Calculated properties

## ordered Sn0.5Ge0.5 in P6_3mc, pressurized to 6 GPa
LDA results
relative enthalpy ΔH vs. the Pmma polymorph: -19.00 meV atom⁻¹